Q: What does r2SCAN ΔSCF on r2SCAN+rVV10 geometries give for a surface Ga atom (bonded to 3 O, and to C of the adsorbate; 0.3 Å above the adsorbate-free surface's top heavy atom) beside reacted AlMe2(OiPr) (split into C4H10AlO (on Ga and O) and CH3 (on Ga)) on bare β-Ga2O3(010) (coverage 0.73 per nm²) (remark: its lab check passed, but had no case like this; the surface is metastable, as it has a lower form; other products may be lower)?
A: The ΔBE(Ga 2p3/2) vs. the substrate peak is -0.01 eV, the ΔBE_initial(Ga 2p3/2) vs. substrate peak is 0.06 eV and the relaxation contribution to the Ga 2p3/2 chemical shift with respect to the substrate peak is -0.07 eV.